According to MACE-MPA-0 (machine-learned potential), Al2CrGe (space group I4/mmm) (shear strain of +3.6% between the [100] and [001] directions) has a strain-induced change in total energy of 4.073 meV atom⁻¹ and a tangential stress of 2.553 GPa.
At the optB88-vdW level, Co2NiMoO6 (space group R3) shows a maximum local spin moment of 2.038 μ_B.
At the PBEsol+DMFT level, O4TiV (space group Pmn2_1) (fixed VWO4 cell) shows a long-time d-shell moment in the paramagnet (maximum over sites) of 0.710 μ_B, a maximum short-time (τ = 0) d-shell moment of 1.588 μ_B and a mass enhancement m*/m of 2.154.
According to HSE06+D3(BJ), C32H34N2O2Te2 (space group P-1) has a theoretical min. direct gap of 1.348 eV and a harmonic mean of the directional hole effective masses of 2.825 m_e.
At the r²SCAN level, CrGeIr2 (space group Fm-3m) (remark: doubtful: the cell is unstable against strain in DFT) shows a C11 of 189.9 GPa, a C12 of 276.3 GPa and a C44 of 98.34 GPa.
According to PBE0-1/3, Au2Ba4BiP (space group Pmmm) has a theoretical min. direct gap of 1.569 eV.
According to LDA (VWN), SrMgPd2Hg (space group I-4m2) (on the lattice of SrMgPd2Zn) has a theoretical Eg of 0.00 eV.
According to SCAN, GeHf2O8Si (space group I-4) (+1% isotropic strain within the (001) plane) has an average electron effective mass of 1.42 m_e.
According to SevenNet-l3i5 (machine-learned potential), B1 CdO (ε_biax = +1.6% in the (001) plane, all other strains zero) has a strain-induced change in total energy of 5.789 meV atom⁻¹ and a mean biaxial stress (tension positive) of 4.042 GPa.
At the MACE-MPA-0 (machine-learned potential) level, Ca2Ge3MgPt4 (space group P-4m2) shows a Hill-averaged shear modulus GH of 21.68 GPa, a VRH-averaged elastic modulus E of 60.16 GPa, a C11 of 111.3 GPa, a C12 of 58.76 GPa, a C13 of 91.32 GPa and a C33 of 138.2 GPa.
According to v2-sregTM, V2ReS4Se2 (space group P3m1) has a DOS near EF (about ±0.2 eV) of 0.598 states/eV per atom, an electron spin polarization in an energy window around EF of -30.28 % and a maximum local spin moment of 0.849 μ_B.
At the PBEsol level, CoCuO4 (space group Cmmm) (fixed IrCuO4 cell) shows a theoretical Eg of 0.00 eV.
At the GAM level, Pb3S2Se (space group C2/c) (remark: doubtful) shows a harmonic mean of the directional hole effective masses of 0.204 m_e.
According to RPA@PBEsol, CoPd5 (space group R32) (remark: doubtful: it includes the strain energy of another functional's geometry) has a heat of formation of -0.02 eV atom⁻¹.
According to GLLB-SC, S2SeTe3Zn6 (space group P1) (pressurized to 4 GPa) has a harmonic mean of the directional hole effective masses of 0.333 m_e.
At the PBEsol level, AlAs2Ga2P (space group P3m1) shows an incompressibility of 75 GPa.